Simulation summary

| Compound | Space group | Case | Theory | Result |
|---|---|---|---|---|
| 3C-SiC | - | point defect Bi_Si, 1 in 16 | DFT (PBEsol) | lattice constant a 4.417 Å; mean distance from the doped site to its 4 nearest neighbours 2.158 Å; change in volume per atom 3.509 % |
| Hf2ZrTi2N5 | R3m | - | DFT (LDA) | lattice constant a 3.092 Å; lattice constant c 37.77 Å |
| BaSb2O6 | P-31m | point defect Sr_Ba, 1 in 6 | DFT (PBE) | lattice constant a 5.386 Å; lattice constant c 5.781 Å; mean distance from the doped site to its 6 nearest neighbours 2.663 Å; change in volume per atom -1.200 % |
| Zr2Ti3N5 | C2/m | - | DFT (r2SCAN) | lattice constant a 10.32 Å; lattice constant b 3.108 Å; lattice constant c 7.613 Å |
| In4TeSe2S | Cm | - | r²SCAN+D3(BJ) | lattice constant a 17.28 Å; lattice constant b 4.062 Å; lattice constant c 7.020 Å; density 5.294 g/cm³; mean distance to the nearest neighbour 2.629 Å; β of the conventional cell 98.39 ° |
| GeSi7 | Pm | point defect Ga_Si (site 7 of 7), 1 in 28 | DFT (PBE) | lattice constant a 6.434 Å; lattice constant b 3.857 Å; lattice constant c 6.729 Å; mean distance from the doped site to its 4 nearest neighbours 2.426 Å; change in volume per atom 0.396 % |
| CoCuAl | F-43m | point defect Cd_Al, 1 in 8 | DFT (PBEsol) | lattice constant a 5.496 Å; mean distance from the doped site to its 4 nearest neighbours 2.452 Å; change in volume per atom 1.735 % |
| SnGeSeTe | Pmc21 | - | rev-vdW-DF2 | lattice constant a 4.139 Å; lattice constant b 4.742 Å; lattice constant c 11.46 Å; density 5.875 g/cm³; mean distance to the nearest neighbour 2.727 Å; mean spacing of the layers 5.729 Å |
| InGa3Sb4 | R3m | - | DFT (PBE) | lattice constant a 4.473 Å; lattice constant c 43.81 Å; density 5.322 g/cm³; mean distance to the nearest neighbour 2.709 Å; shortest distance between two atoms 2.687 Å |
| Hg3Zn3S4Se2 | P3m1 | - | DFT (PBEsol) | lattice constant a 4.012 Å; lattice constant c 20.03 Å |
| InGaAlAs3 | Pmm2 | point defect Sn_Al, 1 in 4 | DFT (LDA) | lattice constant a 4.093 Å; lattice constant b 12.41 Å; lattice constant c 5.803 Å; mean distance from the doped site to its 4 nearest neighbours 2.624 Å; change in volume per atom 3.136 % |
| orthorhombic HgO | - | point defect Ga_Hg, 1 in 16 | r²SCAN+D3(BJ) | lattice constant a 6.716 Å; lattice constant b 5.352 Å; lattice constant c 3.523 Å; mean distance from the doped site to its 2 nearest neighbours 1.845 Å; change in volume per atom -2.632 % |